Computed values

Formula	System	Functional	Remark	Shortest edge length of the pseudo-cubic unit cell [Å]	Intermediate edge length of the pseudocubic cell [Å]	Longest edge of the pseudocubic cell [Å]
tetragonal (P42/nmc) ZrO2 with Eu on 12.5% of the cation sites and compensating vacancies on 3.12% of the O sites	stress-free, one quasi-random Zr28Eu4O62 cell	r²SCAN	not checked against measurements	5.157	5.158	5.190
antipolar orthorhombic (Pbca) Hf0.5Zr0.5O2 with Sn on 6.25% of the cation sites	clamped to the polar phase's (111) plane at +2% biaxial strain, in its own lowest orientation, one quasi-random Hf15Zr15Sn2O64 cell	GGA-PBEsol	not checked against measurements	5.061	5.097	5.279
polar Pca2₁ HfO2 containing La on 6.25% of cation sites together with compensating O-site vacancies on 1.56% of O sites	in-plane lattice fixed to the polar phase's (001) plane at 0% biaxial strain, most stable orientation of this phase, one Hf30La2O63 special quasirandom structure	DFT-LDA	not checked against measurements	5.003	5.043	5.211
P42/nmc tetragonal ZrO2 containing 6.25% magnesium and 6.25% molybdenum on the metal sites	fully relaxed Zr28Mg2Mo2O64 supercell, one special quasi-random structure	DFT-LDA	not checked against measurements	5.025	5.048	5.123
monoclinic (P21/c) HfO2 with Sr on 3.12% of the cation sites and Mo on 3.12% of the cation sites	stress-free, one quasi-random Hf30SrMoO64 cell	GGA-PBEsol	not checked against measurements	5.110	5.190	5.270
polar Pca2₁ ZrO2 containing Ga on 12.5% of cation sites together with compensating O-site vacancies on 3.12% of O sites	in-plane lattice fixed to the polar phase's (001) plane at -2% biaxial strain, most stable orientation of this phase, one Zr28Ga4O62 special quasirandom structure	DFT-LDA	not checked against measurements	4.902	5.087	5.228
antipolar orthorhombic (Pbca) HfO2 with Sc on 6.25% of the cation sites and Mo on 3.12% of the cation sites	stress-free, one quasi-random Hf29Sc2MoO64 cell	DFT-LDA	not checked against measurements	4.939	4.995	5.168
tetragonal (P42/nmc) HfO2 with Ca on 3.12% of the cation sites and Mo on 3.12% of the cation sites	stress-free, one quasi-random Hf30CaMoO64 cell	r²SCAN	not checked against measurements	5.077	5.077	5.211
(Zn, W) co-doped monoclinic ZrO2 (P21/c) with 6.25% Zn and 6.25% W on the cation sites	fully relaxed Zr28Zn2W2O64 supercell, one special quasi-random structure	GGA-PBEsol	not checked against measurements	5.111	5.190	5.279
cation-anion co-doped Hf0.5Zr0.5O2 (Sc on 3.12% of metal sites, H on 1.56% of anion sites) in the antipolar orthorhombic Pbca phase	fully relaxed Zr16Hf15ScO63H supercell, one special quasi-random structure	r²SCAN+rVV10	not checked against measurements	5.011	5.068	5.236
(Al, Mo) co-doped monoclinic HfO2 (P21/c) with 12.5% Al and 6.25% Mo on the cation sites	fully relaxed Hf26Al4Mo2O64 supercell, one special quasi-random structure	r²SCAN+rVV10	not checked against measurements	5.052	5.077	5.296
polar orthorhombic (Pca21) ZrO2 with Sc on 12.5% of the cation sites and compensating vacancies on 3.12% of the O sites	clamped to the polar phase's (111) plane at 0% biaxial strain, in its own lowest orientation, one quasi-random Zr28Sc4O62 cell	DFT-LDA	not checked against measurements; the best-oriented polar phase is strongly distorted	5.025	5.051	5.155
Hf0.5Zr0.5O2 + 6.25 at.% Ag (cation basis), orthorhombic Pbca, antipolar, with 4.69% of O sites empty to balance the dopant charge	fully relaxed Hf15Zr15Ag2O61 supercell, one special quasi-random structure	r²SCAN	not checked against measurements	5.018	5.127	5.249
tetragonal (P42/nmc) Hf0.5Zr0.5O2:Ta,N with Ta at a cation-site fraction of 12.5% and N at an anion-site fraction of 6.25%	fully relaxed Hf14Zr14Ta4O60N4 supercell, one special quasi-random structure	DFT-LDA	not checked against measurements	5.005	5.033	5.121
monoclinic HfO2, space group P21/c, with Sn substituted on 6.25% of the cation sublattice	in-plane lattice fixed to the polar phase's (001) plane at 0% biaxial strain, most stable orientation of this phase, one Hf30Sn2O64 special quasirandom structure	r²SCAN+rVV10	not checked against measurements	5.015	5.235	5.243
P42/nmc tetragonal ZrO2 containing 6.25% magnesium and 12.5% tantalum on the metal sites	fully relaxed Zr26Ta4Mg2O64 supercell, one special quasi-random structure	DFT-LDA	not checked against measurements	5.009	5.020	5.117
O-deficient orthorhombic Pca2_1 ZrO2 with uncompensated vacancies on 3.12% of the O sites	clamping: polar-phase (111) plane at -2% biaxial strain, orientation: lowest in energy for this phase, cell: Zr32O62	r²SCAN	not checked against measurements	5.037	5.046	5.231
HfO2 in the orthorhombic Pbcn structure with 6.25% Y and 6.25% Nb substitution on the cation sublattice	in-plane lattice fixed to the polar phase's (001) plane at -2% biaxial strain, most stable orientation of this phase, one Hf28Y2Nb2O64 special quasirandom structure	GGA-PBEsol	not checked against measurements	4.929	5.131	5.737
Hf0.5Zr0.5O2 + 12.5 at.% Ga (cation basis), orthorhombic Pbca, antipolar, with 3.12% of O sites empty to balance the dopant charge	in-plane lattice fixed to the polar phase's (111) plane at +2% biaxial strain, most stable orientation of this phase, one Hf14Zr14Ga4O62 special quasirandom structure	r²SCAN+rVV10	not checked against measurements	5.036	5.089	5.270
Mg-doped monoclinic Hf0.75Zr0.25O2 (P21/c) with Mg on 3.12% of cation sites and charge-compensating vacancies on 1.56% of O sites	fully relaxed Hf23Zr8MgO63 supercell, one special quasi-random structure	HSE	not checked against measurements	5.136	5.170	5.305
antipolar orthorhombic (Pbca) HfO2 with La on 12.5% of the cation sites and compensating vacancies on 3.12% of the O sites, with the dopants filling adjacent cation planes in turn, normal to the polar phase's a axis	Hf28La4O62 cell at its equilibrium lattice parameters	GGA-PBEsol	not checked against measurements	5.059	5.121	5.292
(Si, Ce) co-doped monoclinic HfO2 (P21/c) with 3.12% Si and 3.12% Ce on the cation sites	fully relaxed Hf30SiCeO64 supercell, one special quasi-random structure	r²SCAN	not checked against measurements	5.120	5.153	5.339
antipolar orthorhombic (Pbca) ZrO2 with Ca on 6.25% of the cation sites and Nb on 12.5% of the cation sites	stress-free, one quasi-random Zr26Nb4Ca2O64 cell	r²SCAN	not checked against measurements	5.038	5.101	5.266
HfO2 in the orthorhombic Pbcn structure with 3.12% Ca and 6.25% Nb substitution on the cation sublattice	fully relaxed Hf29Nb2CaO64 supercell, one special quasi-random structure	r²SCAN+rVV10	not checked against measurements	4.902	5.204	5.720
Hf0.5Zr0.5O2 in the antipolar Pbca structure with a cation-site Ce doping level of 12.5%	in-plane lattice fixed to the polar phase's (111) plane at 0% biaxial strain, most stable orientation of this phase, one Hf14Zr14Ce4O64 special quasirandom structure	GGA-PBEsol	not checked against measurements	5.079	5.118	5.267
tetragonal (P42/nmc) Hf0.5Zr0.5O2 with Ho on 18.8% of the cation sites and compensating vacancies on 4.69% of the O sites	stress-free, one quasi-random Hf13Zr13Ho6O61 cell	DFT-LDA	not checked against measurements; the tetragonal cell is distorted, and is tetragonal only on average; nearer to cubic than to tetragonal	5.072	5.080	5.080
(Y, V) co-doped monoclinic HfO2 (P21/c) with 9.38% Y and 9.38% V on the cation sites	fully relaxed Hf26Y3V3O64 supercell, one special quasi-random structure	GGA-PBEsol	not checked against measurements	5.095	5.150	5.321
HfO2 + 3.12 at.% Sr + 6.25 at.% Nb (cation basis), orthorhombic Pbca, antipolar	fully relaxed Hf29Nb2SrO64 supercell, one special quasi-random structure	r²SCAN+rVV10	not checked against measurements	5.000	5.059	5.227
non-polar orthorhombic (Pbcn) Hf0.5Zr0.5O2 with N on 3.12% of the anion sites and F on 3.12% of the anion sites	fully relaxed Hf16Zr16O60N2F2 supercell, one special quasi-random structure	r²SCAN	not checked against measurements	4.963	5.232	5.720
3.12 cat.% Al + 3.12 cat.% Y co-doped tetragonal HfO2 (P42/nmc) with compensating O vacancies on 1.56% of O sites	fully relaxed Hf30AlYO63 supercell, one special quasi-random structure	GGA-PBEsol	not checked against measurements; the tetragonal cell is distorted, and is tetragonal only on average	5.063	5.075	5.173
tetragonal (P42/nmc) ZrO2:Ca with Ca at a cation-site fraction of 6.25% and compensating V_O at an O-site fraction of 3.12%	in-plane lattice fixed to the polar phase's (001) plane at +2% biaxial strain, most stable orientation of this phase, one Zr30Ca2O62 special quasirandom structure	r²SCAN	not checked against measurements; the tetragonal cell is distorted, and is tetragonal only on average	5.088	5.203	5.344
HfO2 + 6.25 at.% Tm (cation basis), orthorhombic Pbca, antipolar, with 1.56% of O sites empty to balance the dopant charge	fully relaxed Hf30Tm2O63 supercell, one special quasi-random structure	r²SCAN	not checked against measurements	5.035	5.080	5.242